First-principles data

formula, space group, case, method, work function φ [eV], expt.
epsilon-CoSi, -, "(201) face, without spin polarization", DFT (r2SCAN), 4.89, CoSi (P213): work function 4.87 eV (polycrystal)
Sc₄Si₂N, I4/mmm, (001) face, DFT (r2SCAN), 3.21, -
ZrSi₂, Cmcm, (131) face, DFT-PBEsol, 4.27, ZrSi2 (Cmcm): work function 3.8 eV (298 K)
Zr2AlGe, P21/m, (012) surface, DFT (r2SCAN), 4.26, -
TiSb₂, I4/mcm, (110) face, DFT (r2SCAN), 4.97, -
Zr₄AlN₂, Cmcm, (023) face, DFT (r2SCAN), 3.40, -
delafossite CuFeO₂, -, (011̄2) face, DFT (r2SCAN), 4.80, -
Sc₆Te₂Se, C2/m, (100) face, r2SCAN+rVV10, 3.77, -
Ni₅Ir₄, I4/mmm, (100) face, DFT (r2SCAN), 4.64, -
LuAg₄, I4/m, (121) face, DFT (r2SCAN), 4.06, -
FePtSb₄, P2₁/c, (001) face, DFT (r2SCAN), 4.83, -
Sc3As2Se, Immm, (103) surface, r2SCAN+rVV10, 3.47, -
LiMg₂Ag₂, Cmcm, (101) face, DFT (r2SCAN), 3.38, -
Zr2Fe3Si, P63/mmc, (10-10) surface, DFT (r2SCAN), 3.87, -
CaPd₅P₂, Immm, (100) face, DFT (r2SCAN), 4.36, -
CaPd₄Si₂, P4₂/mnm, (111) face, DFT (r2SCAN), 3.84, -
Y3NiPt, P21/m, "(100) surface, no spin", DFT (r2SCAN), 3.03, -
GdRu₂B₂, Fddd, (111) face, DFT (r2SCAN), 3.38, -
W₅Si₃, I4/mcm, (213) face, DFT (r2SCAN), 4.56, -
U₂GaAl₃, R3̄m, (0001) face, DFT (r2SCAN), 3.21, -
Co, Im3̄m, (321) face, RPBE, 4.49, Co (P63/mmc): work function 4.9 eV
CsCl-type MgPd, Pm-3m, (111) surface, DFT (r2SCAN), 4.02, -
Hf₂Ti₃Si₄, P2₁/c, (102) face, DFT (r2SCAN), 4.05, -
CaPd₂Ag, I4/mmm, (114) face, DFT-PBEsol, 3.63, -
Pt₅Be₃, P4/mmm, (103) face, DFT (r2SCAN), 5.17, -
Pd2Tl, Pnma, (013) surface, DFT (r2SCAN), 4.48, -
HfAu, P4/nmm, (110) face, DFT (r2SCAN), 4.46, -
HfTi₂C₃, Immm, (010) face, DFT (r2SCAN), 4.41, -
ZrNbN₂, P4/mmm, (110) face, r2SCAN+rVV10, 2.64, -
Nb₅Te₄, I4/m, (110) face, DFT (r2SCAN), 3.85, -
YRh₂Sn, I4/mmm, (100) face, DFT (r2SCAN), 3.63, -
CaPt₄Ga₂, P4₂/mnm, (201) face, DFT (r2SCAN), 4.36, -